| Compound | System | Theory | Result |
|---|---|---|---|
| CCH2CHC* dissociation to CCHCHC* + H* at the (111) surface of iridium | - | rev-vdW-DF2 | C-H bond length in the transition state (breaking bond) 1.47 Å; transition-state imaginary-mode wavenumber with immobile slab atoms, sign dropped 719 1/cm; net adsorbate charge at the transition state from Bader analysis -0.62 e; ZPE correction to the forward barrier -0.15 eV |
| formation of EtCp_ads and H_ads from EtCpH_ads on the Mo(110) slab | EtCpH: 1-ethylcyclopentadiene | rev-vdW-DF2 | C-H bond length in the transition state (breaking bond) 1.49 Å; transition-state imaginary-mode wavenumber with immobile slab atoms, sign dropped 1012 1/cm; net adsorbate charge at the transition state from Bader analysis -1.19 e; ZPE correction to the forward barrier -0.13 eV |
| the reaction C2H6* → C2H5* + H* on Al-terminated Al3Ti(110) | - | rev-vdW-DF2 | C-H bond length in the transition state (breaking bond) 1.60 Å; transition-state imaginary-mode wavenumber with immobile slab atoms, sign dropped 1242 1/cm; net adsorbate charge at the transition state from Bader analysis -0.91 e; ZPE correction to the forward barrier -0.17 eV |
| the reaction CH3N(CH)CH2CH2N(CH3)CH3* → CH3N(CH)CH2CH2N(CH2)CH3* + H* on Al/Co-terminated CoAl(110) | - | rev-vdW-DF2 | C-H bond length in the transition state (breaking bond) 1.50 Å; transition-state imaginary-mode wavenumber with immobile slab atoms, sign dropped 857 1/cm; net adsorbate charge at the transition state from Bader analysis -0.78 e; ZPE correction to the forward barrier -0.14 eV |
| CH2CHCCH* → CHCHCCH* + H* on the Al-terminated θ-CuAl2(001) surface | - | rev-vdW-DF2 | C-H bond length in the transition state (breaking bond) 1.73 Å; transition-state imaginary-mode wavenumber with immobile slab atoms, sign dropped 689 1/cm; net adsorbate charge at the transition state from Bader analysis -3.00 e; ZPE correction to the forward barrier -0.16 eV |
| CH3CH2CH2CH* dissociation to CH3CH2CH2C* + H* over Si-terminated HfSi(210) (lattice constants b < c < a) | - | rev-vdW-DF2 | C-H bond length in the transition state (breaking bond) 1.77 Å; transition-state imaginary-mode wavenumber with immobile slab atoms, sign dropped 1096 1/cm; net adsorbate charge at the transition state from Bader analysis -1.59 e; ZPE correction to the forward barrier -0.16 eV |
| dissociation of adsorbed CHCHCHCHC into adsorbed CCHCHCHC and H on Ni/Si-terminated NiSi(010) (b < a < c setting) | - | rev-vdW-DF2 | C-H bond length in the transition state (breaking bond) 1.80 Å; transition-state imaginary-mode wavenumber with immobile slab atoms, sign dropped 895 1/cm; net adsorbate charge at the transition state from Bader analysis -2.79 e; ZPE correction to the forward barrier -0.18 eV |
| elementary step CH3CH(CH)NC(CH3)N* + O* → CH3CH(C)NC(CH3)N* + OH* on Co(0001) | - | rev-vdW-DF2 | C-H bond length in the transition state (breaking bond) 1.43 Å; length of the forming H-O bond in the transition state 1.25 Å; transition-state imaginary-mode wavenumber with immobile slab atoms, sign dropped 1601 1/cm; net adsorbate charge at the transition state from Bader analysis -2.11 e; ZPE correction to the forward barrier -0.14 eV |
| the reaction Ru(C2H5)Cp(CO)2* → Ru(cyclo[CCHCHCHCH])(C2H5)(CO)2* + H* on Ru(10-15) | - | rev-vdW-DF2 | C-H bond length in the transition state (breaking bond) 1.38 Å; transition-state imaginary-mode wavenumber with immobile slab atoms, sign dropped 538 1/cm; net adsorbate charge at the transition state from Bader analysis -1.15 e; ZPE correction to the forward barrier -0.08 eV |
| reaction C2H5* → CH3CH* + H* on Si-terminated ZrSi2(021) (axes c < a < b) | - | rev-vdW-DF2 | C-H bond length in the transition state (breaking bond) 1.80 Å; transition-state imaginary-mode wavenumber with immobile slab atoms, sign dropped 859 1/cm; net adsorbate charge at the transition state from Bader analysis -1.16 e; ZPE correction to the forward barrier -0.17 eV |
| CH2NH* dissociation to CHNH* + H* at the (110) surface of tungsten | - | rev-vdW-DF2 | C-H bond length in the transition state (breaking bond) 1.63 Å; transition-state imaginary-mode wavenumber with immobile slab atoms, sign dropped 845 1/cm; net adsorbate charge at the transition state from Bader analysis -1.08 e; ZPE correction to the forward barrier -0.11 eV |
| reaction Sc(Cp)* → Sc(cyclo[CCHCHCHCH])* + H* on Al/Sc-terminated Al3Sc(111) | - | rev-vdW-DF2 | C-H bond length in the transition state (breaking bond) 1.72 Å; transition-state imaginary-mode wavenumber with immobile slab atoms, sign dropped 1004 1/cm; net adsorbate charge at the transition state from Bader analysis -0.07 e; ZPE correction to the forward barrier -0.20 eV |
| reaction Nb(N(CH3)2)2* → Nb(CH3NCH2)(N(CH3)2)* + H* on Si-terminated NbSi2(10-12) | - | rev-vdW-DF2 | C-H bond length in the transition state (breaking bond) 1.49 Å; transition-state imaginary-mode wavenumber with immobile slab atoms, sign dropped 1000 1/cm; net adsorbate charge at the transition state from Bader analysis -0.19 e; ZPE correction to the forward barrier -0.21 eV |
| reaction Rh(CH2CHCHCH2)(Cp)* + O* → Rh(CH2CHCCH2)(Cp)* + OH* on Rh(211) | - | rev-vdW-DF2 | C-H bond length in the transition state (breaking bond) 1.51 Å; length of the forming H-O bond in the transition state 1.13 Å; transition-state imaginary-mode wavenumber with immobile slab atoms, sign dropped 1028 1/cm; net adsorbate charge at the transition state from Bader analysis -0.74 e; ZPE correction to the forward barrier -0.15 eV |
| surface reaction cyclo[CH2CH2CH2CHCH]* → cyclo[CH2CH2CHCHCH]* + H* over the Si-terminated (111) plane of CoSi2 | - | rev-vdW-DF2 | C-H bond length in the transition state (breaking bond) 1.45 Å; transition-state imaginary-mode wavenumber with immobile slab atoms, sign dropped 985 1/cm; net adsorbate charge at the transition state from Bader analysis -0.40 e; ZPE correction to the forward barrier -0.19 eV |
| the reaction C2H4* → CH2CH* + H* on Pt(111) | - | rev-vdW-DF2 | C-H bond length in the transition state (breaking bond) 1.53 Å; transition-state imaginary-mode wavenumber with immobile slab atoms, sign dropped 764 1/cm; net adsorbate charge at the transition state from Bader analysis 0.05 e; ZPE correction to the forward barrier -0.15 eV |